Simulation summary

Crystal  Space group  System  Method  Remark  Result
Hf-O bond-breaking reaction in wet etching of Hf silicate by aqueous HF (cluster model HfF3-OSi(OH)3)  -  3 additional explicit water molecules, 1 M etchant, pathway in which the metal first binds the incoming group  ωB97M-V/SMD//B3LYP-D4  this method missed its lab check; includes the metal's uptake of water; the metal may hold too few waters; forms with a further bridge, which can be much lower, were left out  G(TS1) − G(separated reactants) for Hf–F bond formation with H transfer at 25 °C -48.9 kJ mol⁻¹; ΔG(INT1) at 25 °C relative to separated reactants (scissile bond intact, incoming non-water ligand coordinated to the metal) -82.1 kJ mol⁻¹; G(INT2) − G(separated reactants) at 25 °C (bond intact, new non-aqua ligand on the metal) -92.7 kJ mol⁻¹; free energy of the third transition state (Hf-O bond breaking) with respect to the isolated reactants at 25 °C -72.2 kJ mol⁻¹
short-circuited W(110)/wurtzite Zn0.67Mg0.33O(0001)/W(110) capacitor  -  8 cation planes thick, ordered alloy with zigzag chains of the minority cation, bcc W strained to the film, single domain  PBEsol with a finer k-mesh on r2SCAN+rVV10 geometries  the same calculation in HSE06 missed its lab check; the electrode is strained by up to 5.7%; an interface reacted; carriers spilled into the film in r2SCAN+rVV10, so barriers and fields reflect a pinned band edge, not the interface  electron barrier Φe at the interface with negative bound polarization charge -0.83 eV; n-type SBH (polarization into the interface) -0.22 eV; hole injection barrier at the electrode from which the polarization points away 2.44 eV; p-type Schottky barrier with polarisation pointing towards the interface 1.83 eV
ZnS with 8.33% cation-site Mg doping in the layered-hexagonal (h-BN-type) phase, layers held planar  -  fully relaxed, single Zn44Mg4S48 SQS  r2SCAN+rVV10  -  V per cation 39.27 Å^3; c/a ratio 1.453
the aqueous cleavage of the Mo-O bond of MoO2(OH)-OMoO2OH (a cluster model of MoO3) by HF2⁻  -  2 further explicit waters, etchant at 1 mol/L, a path on which the metal first binds the new group  ωB97M-V/SMD//B3LYP-D4  this method missed its lab check; includes the metal's uptake of water; the metal may hold too few waters; forms with a further bridge, which can be much lower, were left out  Gibbs free energy at 25 °C of the 3rd intermediate (bond uncleaved, newly coordinated non-aqua ligand on the metal) minus that of the isolated reactants -37.1 kJ mol⁻¹; ΔG(TS4) vs. separated reactants (Mo–O cleavage, 25 °C) -12.2 kJ mol⁻¹; Gibbs free energy of the product complex relative to the separated reactants at 25 °C -39.4 kJ mol⁻¹
Li-Al codoped zincblende ZnO with 4.17% and 4.17% of the cations replaced, respectively  -  fully relaxed, single Zn44Li2Al2O48 SQS  PBEsol  not checked against measurements  lattice constant a 4.531 Å
amorphous Si2N2O with surface concentrations [NH2] = 1.7 nm⁻², [OH] = 3.4 nm⁻² and [NH] = 3.4 nm⁻²  -  etch step (*NH)2(*O)Si(OH) + HCl(g) → (*NH)2SiCl(OH) + *OH (HCl breaking the Si-O back bond), site: Si, initial bonds: O 1.62 Å, O 1.66 Å, N 1.70 Å, N 1.73 Å, bond broken: 1.66 Å, cell area: 1.18 nm²  r2SCAN+rVV10  this method missed its lab check on barriers; a higher saddle may lie on the way; a proton is already shared or passed in the adsorbed state; its edge-sharing tetrahedra may be unusually reactive; one patch of a glass that a learned potential made; one site of one small amorphous model; the saddle covers only a later part of the step; the surface is metastable, as it has a lower form  Ea (from the adsorbed state) 1.79 eV
bare Al(111)  -  ordered monolayer of the phosphonic acid C6H2F5O3P (R-PO(OH)2 → RPO3H* + ½ H2, R = pentafluorophenyl), 4.15 molecules per nm², 2 per cell  r2SCAN+rVV10 on rev-vdW-DF2 geometries  not checked against measurements; a thicker slab binds a little more weakly  average reaction energy per adsorbate (uncoated surface and gas as reference, negative = favourable) -2.89 eV
gaseous BF3(OH2)  -  name: aquatrifluoroboron  binary-encounter-Bethe (BEB) theory on G0W0 levels//ωB97X-D3(BJ)  this method missed its lab check  total electron ionization (EI) cross-section maximum 7.36 Å²
amorphous gallium-zinc oxide (5:1 Ga:Zn)  -  Zn atom (bonded to 4 O and 1 H; to 4 O without the defect; 1.74 Å from the defect) at interstitial H (charge -1; as H on metal; nearest metals Ga at 1.7 Å, Zn at 1.7 Å, Ga at 3.0 Å, Ga at 3.1 Å and Ga at 3.2 Å)  HSE06 on r2SCAN geometries  such values missed their lab check; a learned potential made the glass; usually not the lowest form at this charge; includes a lasting rearrangement of the glass  zinc-67 quadrupolar coupling C_Q -17.3 MHz
amorphous Al2O3 on amorphous SiO2  -  O atom (bonded to 2 Al at 1.71 to 1.76 Å with an angle of 128°; 3.6 Å from the defect's centre; 3.6 Å into the amorphous Al2O3 from the other interface) at an O vacancy (charge -2; 4.4 Å into the amorphous Al2O3 from the interface) in a stack  r2SCAN ΔSCF on HSE06 geometries  atoms' shifts narrowly missed their lab check; one small model of the interface; includes a wider rearrangement of the stack  O 1s chemical shift relative to the same atom in the absence of the defect -2.44 eV
α-quartz germanium dioxide  -  H–N complex (H(i)–N(O)), charge +1, C1 symmetry, atom: the defect's H, with 1 N as neighbours  r2SCAN  -  length of the H...O contact with the closest acceptor toward which N-H is directed 2.14 Å; N···O separation in the N–H···O contact with the nearest acceptor that the bond faces 3.14 Å; θ(N-H...O) to the closest acceptor in front of the N-H bond 160 °
clean AlN(000-1)-(2×2) with Al adatoms  -  reaction Si2H6(g) → SiH3* + SiH3* (dissociative adsorption; SiH3 goes to the N rest atom and SiH3 to the Al adatom) at an adatom and the nearest rest atom (bare Al and bare N), lateral cell area of 1.00 nm²  r2SCAN+rVV10  not checked against measurements  reaction energy from separated reactants to product -3.22 eV
reaction Al(CH3CH(CH2)CH3)(CH3O)* → Al(CH3CH(CH2)CH3)* + CH3O* on Al-terminated D023-ZrAl3(110)  -  -  harmonic transition-state theory on rev-vdW-DF2  this method missed its lab check on barriers  log₁₀ of the forward rate constant kf (s⁻¹) at 200 °C 6.0; log₁₀ of the forward rate constant kf (s⁻¹) at 300 °C 7.1; log₁₀ of the forward rate constant kf (s⁻¹) at 400 °C 7.9; log10 of the reverse rate constant in s⁻¹ at 300 °C, per site at unit coverages 8.8
the gas-phase protolysis SiH2Cl2 + CH3C(O)OH → SiHCl2OC(CH3)(O) + H2  -  -  transition-state theory with Eckart tunneling on r2SCAN-D4//ωB97X-D3(BJ)  the same calculation in ωB97M-V missed its lab check on rates  base-10 logarithm of the limiting high-pressure rate constant k∞ in cm³ molecule⁻¹ s⁻¹ at 100 °C -22.5; base-10 logarithm of the limiting high-pressure rate constant k∞ in cm³ molecule⁻¹ s⁻¹ at 200 °C -21.0; base-10 logarithm of the limiting high-pressure rate constant k∞ in cm³ molecule⁻¹ s⁻¹ at 300 °C -20.0; base-10 logarithm of the limiting high-pressure rate constant k∞ in cm³ molecule⁻¹ s⁻¹ at 400 °C -19.3
2H-molybdenum ditelluride  -  interstitial Co (Co(i)), atoms exchanged with reservoirs of the pure elements  HSE06  a lower state may be missing; a hybrid suits this metal reservoir poorly; not checked against measurements  formation energy with the Fermi level at midgap 1.24 eV; most stable charge state with the Fermi level at midgap 0.00 e; E_f(q = +1, EF = E_VBM) 0.89 eV; E_f(q = 0, EF = E_VBM) 1.24 eV; E_f(q = -1, EF = E_VBM) 2.31 eV
amorphous indium-gallium oxide (2:1 In:Ga)  -  In atom (bonded to 6 O; 3.66 Å from the defect) at interstitial H (charge +1; as a hydroxyl; nearest metals In at 2.4 Å, In at 2.4 Å, In at 2.7 Å, Ga at 2.7 Å and Ga at 2.9 Å)  LAK on r2SCAN geometries  such values missed their lab check, which had only other elements; a learned potential made the glass  ¹¹⁵In NMR quadrupolar coupling parameter C_Q 152 MHz
the reaction (CH3)3CNH2* → CH3C(CH2)(CH3)NH2* + H* on Ir(111) precovered with 3.1 acac per nm²  -  1.61 nm² cell, acac: acetylacetonate  harmonic transition-state theory on r2SCAN+rVV10//rev-vdW-DF2  the same calculation in rev-vdW-DF2 missed its lab check on clean surfaces' barriers; the layer has a lower arrangement that the search missed; the layer rearranges into a higher form than its reference, and a lower one may exist; the search may have missed a lower arrangement of the layer; any barrier to entering the layer is left out; may be too fast, as any rise to the separated fragments isn't counted  log10(reaction probability per collision from the gas) at 300 °C, site blocking by the layer ignored -4.7
Zn-substituted InSb (F-43m, 3.12% Zn occupancy on the In site, 4.5×10²⁰ cm⁻³)  -  non-SOC calculation, ordered array of charge-neutral dopants, undoped r2SCAN+rVV10 cell parameters  LAK on r2SCAN geometries  not checked against measurements  depth of the Fermi level below the VBM 0.195 eV; energy difference between the conduction band edge and the Fermi level (Ec − EF) 0.537 eV
atomic C adsorbate/Rh(100) system  -  -  rev-vdW-DF2  -  Bader charge on the adsorbate (net) -0.55 e; work function change upon adsorption at one adsorbate per 1.16 nm² 0.05 eV; highest-frequency harmonic mode of the adsorbate 532 cm^-1
amorphous In-Ga-Zn oxide (In:Ga:Zn = 1:3:6)  -  O atom (bonded to 1 In, 1 Ga and 1 Zn; 2.82 Å from the defect) at an O vacancy holding one H (charge -1; as H on metal; the missing O was bonded to 1 In, 1 Ga and 2 Zn; nearest metals Zn at 1.9 Å, Zn at 2.0 Å, Ga at 2.0 Å, In at 2.2 Å and Zn at 2.8 Å)  r2SCAN  such values missed their lab check; a learned potential made the glass; it may ionize in a larger cell; metals trap two of the electrons, and in HSE06 such forms are almost never as stable as charge +1  ¹⁷O quadrupole coupling C_Q (eQV_zz/h) 2.95 MHz; quadrupole asymmetry parameter η 0.32
bixbyite indium oxide  Ia-3, cubic  Be replacing In (BeIn), C2-symmetry In site, q = +3, Be relaxed off-centre, phonon–free-carrier scattering off, 1×10²⁰ defects per cm³, 300 K, relaxation time approximation  PBEsol (partly with r2SCAN force constants) + T-matrix and Boltzmann transport  the same calculation in r2SCAN missed its lab check on dopants that give free carriers; the defect's scattering is probably a little low  frequency below which phonons contribute 50% of κL 1.2 THz; phonon MFP Λ at κ_cum/κL = 50% 180 nm
As DB with three Ga back bonds near the HfO2/(110) GaAs interface  -  1.2 Å into the GaAs from interface 2, the lower (110) face of GaAs against HfO2, total charge 0, reaction: As• + H2O → As-OH + H  LC-ωPBE  one path at one site in one model; the released atom ends up bonded, not free; an end point may not be fully relaxed; the end is hardly a minimum; the climb out of an intermediate well exceeds this barrier; more than one step, with one saddle converged; no saddle lies above both ends; not checked against measurements  activation energy of the reverse reaction 0.00 eV
[ReO3(C2HO4)(H2O)2] in water  -  distorted octahedral, singlet, ligand bound by 1 carboxyl O, protonated at carboxyl O; ligand, in any protonation state: oxalate  B3LYP-D4/C-PCM with no outer waters  -  bond distance between the rhenium centre and the carboxyl O donor atom 2.133 Å; Re–O distance (terminal oxo) 1.713 Å; shortest Re–OH2 bond length 2.232 Å; longest Re–O(H2O) bond 2.249 Å
bare (111) facet of bixbyite-structured Y2O3  -  reaction YCl3(NH3)* + 3 H* (on O) → Y vacancy holding 3 H + YCl3(NH3)(g) at a top Y atom (originally bonded to 5 O), A = 1.94 nm² per surface cell  ωB97M-V//r2SCAN+rVV10  not checked against measurements; a state may be metastable  etch product desorption energy 7.02 eV
OH-functionalized Si(111) surface with one group bonded to each top-layer Si  -  band of the umbrella of CH3 bonded to Si (3 modes per cell) at the reacting site after the step O-H* + SiMe3(NMe2) → O-SiMe3* + HNMe2, A_cell = 1.2 nm²  r2SCAN+rVV10  not checked against measurements; an idealized termination; the product may have lower forms  surface-normal component of the infrared intensity per cell 23 km/mol
niobium disilicide (NbSi2)  P6222, hexagonal  vacancy-mediated migration of Li, substituting for Si, as a complex with a vacant Si site  PBEsol on r2SCAN geometries  not checked against measurements  binding energy of the solute–vacancy pair (positive values mean binding) 0.04 eV
adsorbate-free Mo(110)  -  band of the symmetric N-H stretch of NH2 bonded to Mo and N (one mode per cell) at the reacting site after the step N2H4 → NHNH2* + H* (N2H4 dissociates at a bond to H), A_cell = 1.1 nm²  rev-vdW-DF2  not checked against measurements; the product may have lower forms  surface-normal component of the infrared intensity per cell 2.4 km/mol
wurtzite AlN containing 8.33 at.% yttrium relative to total cations  -  uniform switching path through layered-hexagonal, (0001) film, ε_biax = +3%, one quasirandom Al44Y4N48 cell  LDA  the same calculation in r2SCAN+rVV10 missed its lab check; real films switch at far lower fields  theoretical intrinsic coercivity from the steepest slope of the polarization-reversal path, forward 19.7 MV/cm; ideal coercive field from the steepest point of the switching energy profile, backward 19.6 MV/cm
F diffusion along the coincidence interface of Rh(111) with two sheets of graphene  -  coincidence lattice of 13:16 surface meshes, azimuthal rotation 13.9°, graphene strained by -1.6% and -1.6%  rev-vdW-DF2  the same calculation in r2SCAN missed its lab check; an idealized interface  E(substitutional F) − E(most stable F state there) 0.71 eV; energy of the F interstitial relative to the lowest-energy F configuration there 0.00 eV
amorphous SiO2 with 4.1 OH per nm²  -  band of the bend of CH bonded to two C and Hf (mixed with the C-C stretch of CH bonded to two C and Hf; the 4th highest in wavenumber of 6 such; 2 modes per cell) at the reacting site before the step O-H* + (O)2Hf(C5H5)(NMe2)* → (O)3Hf(C5H5)* + HNMe2 (earlier: HfCp(NMe2)3 binds at O-H and loses NMe2 as HNMe2, then the grafted group loses NMe2 as HNMe2 to another O-H), 1.5 nm² cell  PBEsol  not checked against measurements; one small patch, and a learned potential made the glass  surface-normal component of the infrared intensity per cell 19 km/mol
amorphous gallium-zinc oxide (1:1 Ga:Zn)  -  O atom (neighbours Ga at 1.84 Å (which has 4 O), Ga at 1.85 Å (3 O), Ga at 1.89 Å (5 O); 3.17 Å from the defect) at an O vacancy holding one H (charge 0; as H on metal; the missing O was bonded to 2 Ga and 1 Zn; nearest metals Ga at 1.7 Å, Ga at 1.9 Å, Zn at 2.3 Å, Zn at 3.0 Å and Zn at 3.3 Å)  HSE06 on r2SCAN geometries  not checked against measurements; a learned potential made the glass; it may ionize in a larger cell; this form is never the stable one in HSE06  ¹⁷O isotropic hyperfine coupling constant -102 MHz; principal value of A(¹⁷O) with the smallest magnitude -93.0 MHz; ¹⁷O hyperfine coupling Ayy (intermediate-magnitude principal value) -94.0 MHz; largest-magnitude ¹⁷O A-tensor principal component -119 MHz
amorphous gallium-zinc oxide (1:2 Ga:Zn)  -  O atom (bonded to 1 Ga and 3 Zn; 3.11 Å from the defect) at an O vacancy holding one H (charge -1; as H on metal; the missing O was bonded to 4 Zn; nearest metals Zn at 1.8 Å, Zn at 1.8 Å, Zn at 2.0 Å, Zn at 2.2 Å and Ga at 3.1 Å)  HSE06 on r2SCAN geometries  such values missed their lab check; a learned potential made the glass; it may ionize in a larger cell; metals trap two of the electrons, and in HSE06 such forms are almost never as stable as charge +1  ¹⁷O quadrupole coupling C_Q (eQV_zz/h) 4.17 MHz